Computed values

supported Pd_3 cluster on bare NiAl(110), most stable configuration found, no reaction with the surface by RPBE (remark: the same calculation in r2SCAN+rVV10 missed its lab check) => binding energy per atom against isolated adatoms (positive if bound) 0.06 eV, energy to detach one atom as an isolated adatom 0.08 eV, binding energy per atom against free atoms (positive if bound) 3.25 eV
amorphous In-Ga-Zn-O (In:Ga:Zn = 4:1:1), In atom (bonded to 5 O; to 6 O without the defect; 2.85 Å from the defect) at an O vacancy with one H 2.6 Å away (charge -1; as H on metal; the missing O was bonded to 3 In and 1 Zn; the metals nearest to the vacant site are Ga at 1.7 Å, In at 1.7 Å, In at 2.5 Å, In at 2.9 Å and Zn at 3.2 Å) by HSE06 on r2SCAN geometries (remark: such values missed their lab check, which had only other elements; a learned potential made the glass; metals trap two of the electrons, and in HSE06 such forms are almost never as stable as charge +1) => quadrupole coupling C_Q of ¹¹⁵In 301 MHz
a-InGaO (In:Ga = 2:1), O atom (bonded to 3 Ga; 2.50 Å from the defect) at an O vacancy holding two H (charge +2; as one H on metal and a hydroxyl; the missing O was bonded to 2 In and 2 Ga; nearest metals Ga at 1.8 Å, Ga at 1.9 Å, In at 2.7 Å, In at 3.2 Å and Ga at 3.5 Å) by HSE06 on r2SCAN geometries (remark: such values missed their lab check; a learned potential made the glass; includes a lasting rearrangement of the glass) => quadrupole coupling C_Q of ¹⁷O 4.96 MHz
O vacancy near the amorphous Al2O3/β-Ga2O3(-201) interface, 3.3 Å from interface 1 on the β-Ga2O3 side, 3-fold Ga-coordinated site by TASK (remark: one site in one model; a metastable level in HSE06; the same calculation in HSE06 missed its lab check) => transition level above valence band of β-Ga2O3 (+2/+1) 2.49 eV, transition level above valence band of β-Ga2O3 (+1/0) 2.14 eV
a-InZnO (In:Zn = 1:5), Zn atom (bonded to 4 O; 2.60 Å from the defect) at interstitial H (charge +1; as a hydroxyl; nearest metals Zn at 2.3 Å, Zn at 2.3 Å, Zn at 2.6 Å, Zn at 2.6 Å and Zn at 2.7 Å) by r²SCAN (remark: such values missed their lab check; a learned potential made the glass) => quadrupole coupling C_Q of ⁶⁷Zn 17.2 MHz, field-gradient asymmetry η 0.48
NiCp(NO) adsorbed on Si-terminated NiSi2(111) precovered with 5.2 I per nm², cell cross-section 1.15 nm^2 by rev-vdW-DF2 (remark: this method missed its lab check on clean surfaces; an adsorbed state may be short-lived; it binds differently on the clean surface) => change in adsorption energy from the clean surface (positive if weaker) 0.81 eV
a-InGaO (In:Ga = 1:5), O atom (bonded to 1 In and 3 Ga; to 3 Ga without the defect; 3.41 Å from the defect) at an O vacancy (charge +2; the missing O was bonded to 2 In and 2 Ga; nearest metals Ga at 1.7 Å, Ga at 2.2 Å, In at 2.5 Å, In at 2.9 Å and Ga at 3.1 Å) by r²SCAN (remark: such values missed their lab check; a learned potential made the glass; includes a lasting rearrangement of the glass) => quadrupole coupling C_Q of ¹⁷O 3.00 MHz, field-gradient asymmetry η 0.53
non-crystalline InGaZnO4 formed by cooling at 270 kelvin per picosecond, O atom (neighbours Zn at 1.92 Å (which has 4 O), Zn at 2.08 Å (4 O), In at 2.16 Å (5 O), In at 2.28 Å (5 O); 3.24 Å from the defect) at an O vacancy (charge +2; the missing O was bonded to 1 In, 1 Ga and 1 Zn; nearest metals In at 2.6 Å, Zn at 2.7 Å, Zn at 2.8 Å, Ga at 2.9 Å and In at 3.1 Å), 1 eV broadening, energies calibrated against the measured ZnO peak by LAK with a full core hole on r2SCAN geometries (remark: not checked against measurements; a learned potential made the glass; includes a lasting rearrangement of the glass) => peak cross-section of the O K-edge absorption (1st of 3 peaks) 0.99 Mb, peak cross-section of the O K-edge absorption (2nd of 3 peaks) 0.80 Mb, peak cross-section of the O K-edge absorption (3rd of 3 peaks) 0.37 Mb